First-principles data

Q: What does HSE06 on HSE06+D3(BJ) geometries give for a W atom (bonded to 6 S at 2.39 to 2.40 Å; 3.1 Å into the monolayer WS2 from the interface) in a stack of a-HfO2/ML-WS2 (remark: one small model of the interface)?
A: The intrinsic-atomic-orbital (IAO) charge of W (ground state) is 0.42 e.